Simulation summary

DFT-PBEsol predicts that HfTa3Cr8 (space group P-4m2) has a stiffness matrix element C33 of 355.4 GPa, a stiffness matrix element C44 of 94.41 GPa, a Poisson's ratio (Hill) of 0.340, a polycrystalline longitudinal sound velocity of 5.627 km s⁻¹, a polycrystalline transverse sound velocity of 2.768 km s⁻¹ and a Debye characteristic temperature from elastic data of 387.3 K.

DFT-HSE06 gives MnBi2O6 (space group P-31m) (remark: not the ground state) a net magnetic moment μ of 0.6 Bohr magnetons per atom.

HISS gives CuPdV3 (space group Fmm2) a theoretical energy gap of 0.0 eV.

DFT-HSE06 predicts that Mg2ZnCd3Se3Te3 (space group Cm) has a volume of 30 Å³/atom.